rutile SnO2 (P42/mnm), Sc on Sn's site, net spin 2 μB at charge +1 and 1 μB at charge 0 by HISS (remark: this method missed its lab check) -> (+1/0) level relative to the valence band maximum 0.97 eV, (+1/0) level's depth below the conduction band minimum 3.08 eV
ferroelectric SrBi2Ta2O9, hafnium-on-strontium substitution (Hf_Sr) by HSE06 + a hydrogenic model with r2SCAN's band mass (remark: spin-orbit coupling matters here, and is left out; less sure for a partly filled d or f shell; the host's gap is unsure) -> (+2/+1) level relative to the valence band maximum 3.76 eV, (+2/+1) level's depth below the conduction band minimum 0.00 eV, (+1/0) level relative to the valence band maximum 3.76 eV, (+1/0) level's depth below the conduction band minimum 0.00 eV
diamond cubic Si (Fd-3m, no. 227), pair made of a silicon interstitial and boron at a substitutional site (Si_i–B_Si), total magnetic moment 1 μB for q = 0 and 0 μB for q = -1 by DD-r2SCAN (remark: one charge is never the lowest (negative U)) -> (0/-1) level relative to the valence band maximum 0.81 eV, (0/-1) level's depth below the conduction band minimum 0.34 eV
monoclinic HfO2, nickel interstitial defect (Ni_i), total magnetic moment 1 μB for q = +3 and 0 μB for q = +2 by DD-r2SCAN (remark: the host itself traps this carrier about as well) -> (+3/+2) level relative to the valence band maximum 1.07 eV, (+3/+2) level's depth below the conduction band minimum 5.51 eV
quartz-type GeO2, boron-on-germanium substitution (B_Ge), total magnetic moment 2 μB for q = +1 and 1 μB for q = 0, metastable configuration at q = 0 by DFT (r2SCAN) (remark: the same atoms are lower as another defect; this method missed its lab check) -> (+1/0) level relative to the valence band maximum 0.02 eV, (+1/0) level's depth below the conduction band minimum 4.20 eV
zinc-blende AlAs (F-43m), Ti on Al's site, net spin 1 μB at charge 0 and 2 μB at charge -1 by DFT (r2SCAN) (remark: this method missed its lab check) -> (0/-1) level relative to the valence band maximum 1.54 eV, (0/-1) level's depth below the conduction band minimum 0.27 eV
Al8SbAs7 (F-43m), Ir on Al's site, an ordered alloy, on the 16e site with 3 As + 1 Sb neighbours at a mean 2.49 Å by G0W0 from r2SCAN + r2SCAN relaxation energies (remark: spin-orbit coupling matters here, and is left out; less sure for a partly filled d or f shell; not converged with the cell's size; not checked against measurements) -> (+1/0) level relative to the valence band maximum 0.82 eV, (0/-1) level relative to the valence band maximum 1.51 eV
4H-SiC (P63mc, no. 186), pair made of a carbon interstitial and a carbon interstitial (C_i–C_i), most stable geometry for each charge state by hybrid DFT (HSE06) (remark: not checked against measurements) -> (+1/0) level relative to the valence band maximum 0.70 eV, dε(+1/0)/dP, referenced to the VBM 8 meV/GPa, pressure derivative of the (+1/0) level depth below the conduction-band minimum -6 meV/GPa
wurtzite GaN (P63mc, no. 186), pair made of a sulfur-on-nitrogen substitution and a fluorine-on-nitrogen substitution (S_N–F_N), most stable geometry for each charge state by hybrid DFT (HSE06) (remark: the pair may not be bound; its two charges lie on unlike sites or axes; not checked against measurements) -> (+3/+1) level relative to the valence band maximum 1.85 eV, dε(+3/+1)/dP, referenced to the VBM -7 meV/GPa, pressure derivative of the (+3/+1) level depth below the conduction-band minimum 45 meV/GPa
h-BN (P63/mmc, no. 194), boron monovacancy (V_B), total magnetic moment 1 μB for q = -2 and 0 μB for q = -3, metastable configuration at q = -2 by hybrid DFT (HSE06) (remark: an unsure charge correction) -> (-2/-3) level relative to the valence band maximum 4.24 eV, (-2/-3) level's depth below the conduction band minimum 1.30 eV
monoclinic YAl3N4 (Cm, no. 8), silver-on-aluminum substitution (Ag_Al), atomically ordered alloy, substitution at the 2a Wyckoff site, 4 neighbouring N atoms, average site–N distance 1.96 Å by G0W0 from r2SCAN + r2SCAN relaxation energies (remark: less sure for a partly filled d or f shell; a charge may not be stable; an unsure finite-size correction; the carriers may be the host's own; the host's gap may be too narrow; not converged with the cell's size; not checked against measurements) -> (+4/+3) level relative to the valence band maximum 0.12 eV
W-site Si paired with a neighbouring Se vacancy in free-standing ML 2H-WSe2 by r2SCAN+rVV10 (remark: such values missed their lab check) -> (-1/-2) level relative to the valence band maximum 2.30 eV, (-1/-2) level's depth below the conduction band minimum -0.60 eV, position of the -1/-2 defect transition level relative to E_vac -3.04 eV
HfZrO4 (P21, no. 4), gold interstitial defect (Au_i), ordered alloy by hybrid DFT (HSE06) (remark: a lower state may be missing; spin-orbit coupling matters here, and is left out; the carriers may be the host's own; less sure for a partly filled d or f shell; a charge may not be stable; the host's gap may be too narrow; this method missed its lab check) -> (+4/+3) level relative to the valence band maximum 0.29 eV, (+4/+3) level's depth below the conduction band minimum 5.44 eV
triclinic Ge4Se3S (P-1, no. 2), tin-on-sulfur substitution (Sn_S), ordered alloy by hybrid DFT (HSE06) (remark: a charge may not be stable) -> (+4/+2) level relative to the valence band maximum 0.23 eV, (+4/+2) level's depth below the conduction band minimum 1.24 eV
sapphire (Al2O3), carbon interstitial defect (C_i), most stable geometry for each charge state by DD-r2SCAN (remark: a doubtful state; not checked against measurements) -> (0/-1) level relative to the valence band maximum 5.98 eV, dε(0/-1)/dP, referenced to the VBM 3 meV/GPa, pressure derivative of the (0/-1) level depth below the conduction-band minimum 47 meV/GPa
rutile (TiO2), iridium-on-titanium substitution (Ir_Ti), total magnetic moment 2 μB for q = +3 and 3 μB for q = +2 by DD-r2SCAN (remark: the spin is unsure; depends on the cell's size; the host itself traps this carrier about as well) -> (+3/+2) level relative to the valence band maximum 0.46 eV, (+3/+2) level's depth below the conduction band minimum 3.01 eV
cubic InAl3P4 (P-43m, no. 215), rhodium-on-indium substitution (Rh_In), ordered alloy by r2SCAN with HSE06 band edges (remark: less sure for a partly filled d or f shell; the host's gap may be too narrow) -> (+2/+1) level relative to the valence band maximum 0.31 eV, (+2/+1) level's depth below the conduction band minimum 2.09 eV, (+1/0) level relative to the valence band maximum 0.91 eV, (+1/0) level's depth below the conduction band minimum 1.49 eV, (0/-1) level relative to the valence band maximum 1.32 eV, (0/-1) level's depth below the conduction band minimum 1.08 eV
alpha-quartz SiO2 (P3221), Zr on Si's site next to Zr on Si's site, net spin 0 μB at charge 0 and 1 μB at charge -1, in a metastable form at charge -1 by DFT (r2SCAN) (remark: the same atoms are lower as another defect; the pair isn't bound at some charges; this method missed its lab check) -> (0/-1) level relative to the valence band maximum 6.58 eV, (0/-1) level's depth below the conduction band minimum 0.03 eV
MgZnO2 (Pmc21), Re on Zn's site, an ordered alloy by r2SCAN with HSE06 band edges (remark: spin-orbit coupling matters here, and is left out; less sure for a partly filled d or f shell; a charge may not be stable; the host's gap may be too narrow) -> (+2/+1) level relative to the valence band maximum 3.10 eV, (+2/+1) level's depth below the conduction band minimum 0.77 eV, (+1/0) level relative to the valence band maximum 3.14 eV, (+1/0) level's depth below the conduction band minimum 0.72 eV
bixbyite Y2O3, pair made of a hafnium-on-yttrium substitution and a fluorine-on-oxygen substitution (Hf_Y–F_O), most stable geometry for each charge state by DD-r2SCAN (remark: the pair may not be bound; its two charges lie on unlike sites or axes; not checked against measurements) -> (+2/0) level relative to the valence band maximum 5.39 eV, dε(+2/0)/dP, referenced to the VBM 8 meV/GPa, pressure derivative of the (+2/0) level depth below the conduction-band minimum 21 meV/GPa
free-standing BiOCl monolayer with P at the O site by dielectric-dependent range-separated hybrid r2SCAN (remark: such values missed their lab check) -> (+2/+1) level relative to the valence band maximum 2.75 eV, (+2/+1) level's depth below the conduction band minimum 2.18 eV, position of the +2/+1 defect transition level relative to E_vac -6.06 eV, (-1/-2) level relative to the valence band maximum 4.63 eV, (-1/-2) level's depth below the conduction band minimum 0.30 eV, position of the -1/-2 defect transition level relative to E_vac -4.18 eV
GaAl7N8 (Cm), Ce on Al's site, an ordered alloy, on the 4b site with 4 N neighbours at a mean 1.89 Å by r2SCAN with HSE06 band edges (remark: less sure for a partly filled d or f shell; a charge may not be stable; the host's gap may be too narrow; not checked against measurements) -> (0/-1) level relative to the valence band maximum 5.21 eV, (0/-1) level's depth below the conduction band minimum 0.02 eV
monoclinic InGaZnO4 (P2/m, no. 10), pair made of a fluorine interstitial defect and a fluorine-on-oxygen substitution (F_i–F_O), ordered cations, at the O site with nearest neighbours 2 Ga + 2 Zn (d_avg = 1.99 Å), spin moment 1 μB in the +1 charge state and 0 μB in the 0 charge state by DFT (r2SCAN) (remark: one charge would lose its carrier to a band; this method missed its lab check) -> (+1/0) level relative to the valence band maximum -0.13 eV, (+1/0) level's depth below the conduction band minimum 1.93 eV
an extra Bi atom in amorphous La2O3, mean over cells' lowest sites by DD-PBE0 on r2SCAN geometries (remark: not checked against measurements; a learned potential made the glass; this method may prefer other sites) -> (+3/+1) level relative to the valence band maximum 2.65 eV, (+1/-1) level relative to the valence band maximum 3.23 eV